Q: What does PBEsol + harmonic transition-state theory on rescaled r2SCAN geometries and vibrations give for migration of the F interstitial in Al₂Cu in I4/mcm, no. 140 (∥ [001] (fastest axis), P_HF = P_H₂ = 1 bar, dilute behavior assumed, formation of compound phases excluded) (remark: not checked against measurements)?
A: The log10 P (permeability in atoms/m/s, T = 100 °C) is 15.9, the log10 P (permeability in atoms/m/s, T = 400 °C) is 16.8 and the log10 P (permeability in atoms/m/s, T = 800 °C) is 17.2.